- InAg₄(101̄1) (R3̄m), 7.7 Å thin film: HSE06 hybrid DFT work function 3.97 eV
- Pd8Zn2Sb (C2/m), (110) surface, 7.7 Å film: HSE06 hybrid DFT work function 4.49 eV
- CrMo₂W(110) (P4/mmm), 6.5 Å thin film: r2SCAN+rVV10 work function 4.85 eV
- Al₅Ru₆P(001) (Immm), 6.3 Å thin film: r2SCAN+D3(BJ)-ATM work function 4.74 eV
- AlCoRuTi(110) (F4̄3m), 8.3 Å thin film: DFT-LDA work function 4.77 eV
- Zn₂RuZr₃(101̄0) (P3̄m1), 12.0 Å thin film: r2SCAN meta-GGA work function 3.80 eV
- Ni₃Si(311) (Pm3̄m), 4.2 Å thin film: r2SCAN meta-GGA work function 4.90 eV
- Sc2Ag2Al (Cmmm), (100) surface, 8.8 Å film: DFT (PBEsol) work function 3.94 eV
- Ga₂Ni₂YMg(112̄0) (P3̄m1), 8.3 Å thin film: r2SCAN meta-GGA work function 4.19 eV
- PdLa₃(110) (Cmcm), 7.3 Å thin film: DFT (PBEsol) work function 2.93 eV
- Ti2CoGa (P4/mmm), (110) surface, 3.9 Å film: v2-sregTM work function 4.12 eV
- Ni₂PtFe₃(100) (Pmma), 5.5 Å thin film: r2SCAN meta-GGA work function 4.77 eV
- Ta₂ZrHfSe₈, freestanding sheet: r2SCAN meta-GGA work function 4.96 eV
- AlCu₃La₂(101̄0) (P6₃/mmc), 14.4 Å thin film: r2SCAN meta-GGA work function 2.26 eV
- InFeZr₂(110) (P4/mmm), 6.7 Å thin film: r2SCAN meta-GGA (remark: doubtful) work function 4.10 eV
- TiHf₂Se₄Te₂ (Cm), freestanding sheet, 2 ML: r2SCAN+D3(BJ) (remark: doubtful) work function 5.11 eV